First-principles data

Compound	Case	Functional	Remark	Isotropic hyperfine parameter a for ²⁷Al [MHz]	²⁷Al anisotropic hyperfine constant b (A∥ = a + 2b) [MHz]
sapphire (Al2O3)	pair made of aluminum-site gallium and aluminum-site magnesium (GaAl–MgAl), charge 0, spin 1/2, about C1 symmetry, nucleus: Al with 6 O at 1.83 to 2.01 Å, 1.84 Å from the atom with the most spin	PBEsol on HSE06 geometries	the isotropic part lacks core polarization	-17.2	0.53
wurtzite AlN	aluminum-site rhenium (ReAl), charge -1, spin 5/2, about C3v symmetry, nucleus: Al with 4 N at 1.85 to 1.90 Å, 3.22 Å from the atom with the most spin, mean of 3 alike	r2SCAN on HSE06 geometries	the isotropic part lacks core polarization	6.27	0.58